Crystal & Symmetry & Case & Functional & Remark & Principal value of A(⁶⁹Ga) closest to zero [MHz] & ⁶⁹Ga A-tensor eigenvalue of intermediate magnitude [MHz] & Largest-magnitude principal value of the ⁶⁹Ga hyperfine tensor [MHz] \\
\hline
wurtzite GaN & P63mc & B on Ga's site next to a vacancy of Ga, charge -2, spin 1/2, about C1 symmetry, nucleus: Ga with 4 N at 1.93 to 1.99 Å, 4.36 Å from the atom with the most spin & HSE06 & the isotropic part lacks core polarization & 31.9 & 32.0 & 51.4 \\